Simulation summary

Calculations on Pb₃AsO₄Br₃ (space group R3m) with r²SCAN+rVV10 shifted to the HSE06 gap yield a long-wavelength refractive index of 2.01, a high-frequency relative permittivity of 4.05, a refractive index n (λ = 589 nm) of 2.08, a birefringence in the long-wavelength limit of 0.102, an optical birefringence at 589 nm of 0.123 and a Vd of 20.